First-principles data

According to PBE0-D3(BJ)//ωB97X-D3(BJ), the exchange reaction RuF5(g) + SiH2Cl2(g) → RuClF4(g) + SiH2ClF(g) (remark: not checked against measurements) has a reaction enthalpy ΔHr (298 K) of -103.4 kJ mol⁻¹.

At the PBE0-D3(BJ) level, the gas-phase reaction ZnBr2 + H2S → ZnBr(SH) + HBr (remark: not checked against measurements) shows a ΔrH(298 K) of 45.0 kJ mol⁻¹ and a ΔS of reaction at T = 298 K and p = 1 bar of 12 J/(mol K).

At the PW6B95-D3(BJ)//ωB97X-D3(BJ) level, the gas-phase reaction Mo(MeCp)(CO)2(NO) + C6H5OH → Mo(OC6H5)(CO)2(NO) + MeCpH (second reactant: a molecular model of a phenolic hydroxyl; surface modeled: an oxidised carbon mask, or a resist; MeCpH: 1-methylcyclopentadiene) (remark: not checked against measurements; the new group bends back onto the metal, which a surface may not allow) shows a reaction enthalpy ΔHr (298 K) of 141.8 kJ mol⁻¹.

According to CCSD(T)//ωB97X-D3(BJ), the exchange reaction In(CH3)3(g) + Al(C2H5)3(g) → In(C2H5)(CH3)2(g) + Al(C2H5)2(CH3)(g) (remark: not checked against measurements) has a reaction enthalpy ΔHr (298 K) of -3.9 kJ mol⁻¹.